Calculations on O_ads on Pt(111) covered with one monolayer of Rh and then dosed with 3 L of O2 at 600 K with r²SCAN (VASP) yield an adsorption energy of the last O atoms of -2.71 eV and a mean O adsorption energy of -2.68 eV.
Calculations on S migration along Si³⁺–O–Si⁴⁺ in model C of the Si(110)/SiO2 interface (across site 12, Si–O–Si bond angle 136°) with DFT-HSE06 yield a formation energy relative to the atom in crystalline Si of 2.88 eV, an energy change in the hop of -0.110 eV and a migration barrier of 0.87 eV.
Calculations on Ir Σ3(111) GB + O (interstitial, site 2) with LDA (VASP, on a learned potential's structure) yield a segregation energy per defect of -1.73 eV.
Calculations on the SiH(NH2) + H3Si–PH2 insertion reaction with CCSD(T) (PySCF, basis: cc-pV(T+d)Z) yield a reaction energy of -143.69 kJ/mol.